Compound, Space group, System, Theory, Remark, Result
BeZnGe₂Bi₄, "I4̄, tetragonal", -, PBEsol, -, lowest optical phonon at the zone centre (negative if imaginary) 35.65 cm⁻¹
Sr2NF, R-3m, -, PBEsol, -, mean electron effective mass 0.33 electron masses
Ge₃Si₂, "R3̄m, rhombohedral", biaxially strained by +1.5% in the (0001) plane, PET-OMAD-S (machine-learned potential), -, lowest optical phonon at the zone centre (negative if imaginary) 50.22 cm⁻¹
La₂Y₄SnSiC₂, "I4/mmm, tetragonal", -, HSE06, -, transverse speed of sound in a polycrystal 3.276 km/s; elastic Debye temperature 371.3 K
Ba₂RuAlO₆, "Fm3̄m, cubic", [110]–[001] shear strain: +4.5%, PBEsol+DMFT, not the ground state, largest lasting moment of a d shell in the paramagnet 2.297 μB; largest instantaneous moment of a d shell 2.625 μB
AgCuCdSiS₄, "I4̄, tetragonal", -, r2SCAN, -, volume 20.6 Å³ per atom
TiAg₃, "P6₃/mmc, hexagonal", "under biaxial strain of +2% in the (0001) plane, other dimensions fixed", MACE-MPA-0 (machine-learned potential), -, lowest optical phonon at the zone centre (negative if imaginary) 49.52 cm⁻¹
YAgSn, "F4̄3m, cubic", -, PET-OMat-S (machine-learned potential), -, longitudinal speed of sound in a polycrystal 4.036 km/s; transverse speed of sound in a polycrystal 2.177 km/s; elastic Debye temperature 245.5 K
Mg₂Pb₃S₅, "R3̄m, rhombohedral", -, PBEsol0, -, calculated band gap 1.15 eV
In₃AlN₃Sb, "R3m, rhombohedral", -, HSE06, -, calculated band gap 0.00 eV
KAgO₂, "C2/c, monoclinic", biaxially strained by +0.5% in the (001) plane, r2SCAN, -, volume 19.8 Å³ per atom
Bi₃SbS₄Br₄, "P1, triclinic", biaxially strained by +1.2% in the (100) plane, rVV10, -, lowest optical phonon at the zone centre (negative if imaginary) 30.88 cm⁻¹
MnPd5, P-62m, -, HSEsol, not the ground state, volume 14.6 Å³ per atom
InAsO₄ (indium(III) arsenate), "Cmmm, orthorhombic", -, SevenNet-0 (machine-learned potential), -, lowest optical phonon at the zone centre (negative if imaginary) 84.47 cm⁻¹
BaCa₂Pb₃S₆, "C2/m, monoclinic", -, PET-MAD-S 1.6+D3(BJ) (machine-learned potential), -, volume 26.3 Å³ per atom
AgBSnO₄, "I4̄, tetragonal", -, MACE-MPA-0 (machine-learned potential), -, elastic constant C44 17.80 GPa; Poisson's ratio (Hill average) 0.390; longitudinal speed of sound in a polycrystal 4.550 km/s; transverse speed of sound in a polycrystal 1.935 km/s; elastic Debye temperature 270.8 K
In₂Ga₂S₃Se, "R3m, rhombohedral", -, HSE06+D3(BJ), -, formation energy -0.71 eV per atom
Ti₂MoB₆, "P6/mmm, hexagonal", -, LDA, -, density of states within about 0.2 eV of the Fermi level 0.324 states/eV per atom
PdPtS₂, "I4₁22, tetragonal", -, PET-OMAD-S (machine-learned potential), -, shear modulus (Hill average) 23.58 GPa; Young's modulus (Hill average) 66.33 GPa; highest zone-centre vibration of the computed cell 438.6 cm⁻¹; energy of mixing from PtS and PdS in the P42/mmc structure -2.756 meV/atom; Poisson's ratio (Hill average) 0.406
CoIrF₆, "R3̄, rhombohedral", under 3 GPa pressure, vdW-DF-cx+U, -, calculated band gap 0.00 eV
Ga2Al4N3As3, Cm, -0.8% uniaxial strain along [100], LDA, -, "density of states within about 0.4 eV of the Fermi level 0.074 states/eV per atom; energy relative to the unstrained cell 0.339 meV/atom; uniaxial stress, positive in tension -0.935 GPa"
In₂TeS₄, "I4/m, tetragonal", -, r2SCAN, -, formation energy -0.52 eV per atom
Bi₂STeCl₂, "P3m1, trigonal", uniaxial strain ∥ [0001]: +1%, PET-MAD-S 1.6+D3(BJ) (machine-learned potential), without LO-TO splitting, highest zone-center phonon frequency 254 cm⁻¹
La₂AuZnSi₂, "P6̄m2, hexagonal", -, r2SCAN, doubtful: two programs disagree under PBEsol, Drude plasma energy (along c) 1.110 eV